DFT results

* Ga$_2$TeSe (space group P$\bar{6}$m2), neutral Te monovacancy, 32-atom cell: DFT-LDA theoretical gap between filled and empty levels 0.144 eV
* WMoS$_2$Se$_2$ (space group Cm), sheet, 2 layers: PBE+D3(BJ) (remark: doubtful) ionization potential 5.06 eV
* Ti$_3$NbAl$_2$C$_2$ (space group P3m1): GGA-PBE density of states within about 0.2 eV of the Fermi level 0.354 states/eV per atom
* Hf3TiO8 (space group P-43m), neutral O vacancy (4-fold site), 24-atom cell, from the pure elements: MACE-MPA-0 (machine-learned potential) defect formation energy 5.18 eV
* CdZn$_4$S$_5$ (space group R3m): Stillinger-Weber (force field) bulk modulus 79 GPa
* Ca6N2SbAs (space group Fm-3m): GGA-PBE hole mass (harmonic mean over directions) 0.186 m_e, shear modulus (Hill average) 50.46 GPa, Young's modulus (Hill average) 117.8 GPa, highest zone-centre vibration of the computed cell 429.5 cm⁻¹, energy of mixing from Ca3NSb and Ca3NAs in the Pm-3m structure 4.586 meV/atom
* MoSi$_3$C$_4$ (space group P3m1), neutral Mo monovacancy, 32-atom cell: GGA-PBE mean outward shift of the defect site's first shell of neighbours 0.134 Å, largest shift of a host atom 0.149 Å
* ScAg, (110) film, about 7 Å thick, with Lu for the outermost Sc: GGA-PBEsol mean distance to the nearest neighbour 2.879 Å, height between the outermost atoms 5.121 Å, distance from a replaced site to the nearest atom of the rest of the film 2.943 Å
* tetradymite-type Sb2SeTe2 (space group R-3m), sheet, 1 layer: PET-OMAD-S+D3(BJ) (machine-learned potential) cleavage energy 0.72 J/m²
* MgGeTi2O6 (space group R3): GGA-PBEsol energy of formation -2.65 eV per atom
* Ge4STe3 (space group Pm): rVV10 volume 27.9 Å³ per atom
* tetragonal WSi$_2$(001) slab, 15.6 Å film: GGA-PBEsol density of states within about 0.2 eV of the Fermi level 0.365 states/eV per atom
* K2Ba3Sr3 (space group R3m): DFT-LDA (remark: doubtful: it includes the strain energy of another functional's geometry) energy of formation 0.14 eV per atom
* Ga$_3$Te$_2$Se (space group C2/m): DFT-LDA mean electron mass 0.21 electron masses
* Hf$_3$ZrN$_4$(100) slab (space group Imm2), 4.8 Å film: r2SCAN meta-GGA work function 3.88 eV
* Ta2NbIr (space group Fm-3m), (110) surface, 4.5 Å film: GGA-PBEsol density of states within about 0.2 eV of the Fermi level 1.057 states/eV per atom
* Al$_2$CS(11$\bar{2}$0) slab (space group R3m), 3.5 Å film: GGA-PBEsol electron affinity 3.10 eV
* Zn2PI (space group R3m), sheet, 3 layers: DFT-LDA (remark: doubtful) ionization potential 4.63 eV
* Ga$_2$NAs (space group Cm): r2SCAN+D3(BJ)-ATM density of states within about 0.4 eV of the Fermi level 0.035 states/eV per atom
* InGa$_2$Sb$_3$(100) slab (space group I$\bar{4}$m2), 8.9 Å film: PET-MAD-S 1.6 (machine-learned potential) surface energy 0.51 J/m²
* FeB-type HfSi (space group Pnma), (100) surface, 6.8 Å film: r2SCAN+rVV10 work function 2.86 eV
* SrSi, (100) film, about 9 Å thick, with Zr for the outermost Sr: GGA-PBE density of states within about 0.2 eV of the Fermi level 1.240 states/eV per atom
* HgZnS2 (space group P3m1), (11-20) surface, 6.0 Å film: rev-vdW-DF2 ionization potential 6.15 eV
* TiTa$_2$NbC$_4$ (space group R3m), neutral antisite Nb on the Ta sublattice (site 2 of 2), 32-atom cell: r2SCAN meta-GGA density of states within about 0.4 eV of the Fermi level 0.311 states/eV per atom